DFT results

When the gas-phase protolysis Ga(C2H5)2I + HI → Ga(C2H5)I2 + C2H6 is calculated with r2SCAN-D4//ωB97X-D3(BJ) (remark: the same calculation in ωB97M-V missed its lab check on activation energies), the activation enthalpy at 298 K (from separated reactants, singlet path) is 9.2 kJ/mol.
We ran PBEsol on r2SCAN geometries on Mo on Al's site in OsAl [Pm-3m] (rich limits set by the pure elements or spontaneous vacancies, ignoring other compounds) (remark: not checked against measurements) and found that its solution energy (Os-rich, Mo from bulk Mo) is -0.23 eV and its solution energy (Al-rich, Mo from bulk Mo) is 0.48 eV.
We ran r2SCAN+rVV10 on an F atom (bonded to B; accepting an H bond from N, accepting an H bond from O) of intact adsorbed BF3 on amine-functionalized monoclinic HfO2(001) bearing 3.8 bridging NH2 and 3.8 bridging OH groups per square nanometer (coverage 0.95 per nm²) (remark: the surface is metastable, as it has a lower form) and found that its bond length F-B is 1.42 Å, its hydrogen-bond length from H to its acceptor (accepted from O) is 1.67 Å, its hydrogen-bond length from H to its acceptor (accepted from N) is 2.08 Å and its height above the adsorbate-free surface's top heavy atom is 1.4 Å.
When a Pt_Zn center in zinc oxide (ZnO) (in its lowest form at each charge) is calculated with HSE06 (remark: the spin is unsure; not checked against measurements), the transition level above valence band (+2/+1) is 0.73 eV, the pressure coefficient of the transition level's height above the valence band (+2/+1) is -25 meV/GPa and the pressure coefficient of the transition level's depth below the conduction band (+2/+1) is 41 meV/GPa.
When the (Vac_O + Hf_Y) complex in cubic yttrium oxide (charge 0, spin 1/2, on the Y site with 6 O at a mean 2.28 Å, about C1 symmetry, nucleus: O with 4 Y at 2.23 to 2.26 Å, 2.24 Å from the atom with the most spin) is calculated with HSE06, the net p spin on the atom (in its PAW sphere) is 0.009 electrons.
We ran PBEsol on GaN:Cr (16.7 cat%), layered hexagonal structure with the layers fixed flat (stress-free, one quasi-random Ga40Cr8N48 cell) (remark: not checked against measurements) and found that its energy relative to the wurtzite phase is 335.0 meV per formula unit.
When N2O* → N2* + O* on Ru(0001) with 1.3 2,3-dimethylbutadiene molecules per nm² preadsorbed (1.59 nm² cell, dmbd: 2,3-dimethylbutadiene) is calculated with RPBE//rev-vdW-DF2, the activation barrier from the adsorbed reactant is 0.14 eV, the reverse activation barrier from the separately adsorbed products is 3.20 eV and the energy of the transition state relative to the gas-phase reactant is -0.08 eV.
We ran r2SCAN+rVV10 on an F atom (bonded to Si of the surface; one of 2 alike) of reacted CHF3 (split into CHF (on N) and 2 × F (on Si)) on bare (0001)-oriented β-Si3N4 surface (coverage 0.67 per nm²) (remark: the surface is metastable, as it has a lower form; other products may be lower) and found that its bond length F-Si (to the surface) is 1.59 Å and its height above the adsorbate-free surface's top heavy atom is 1.1 Å.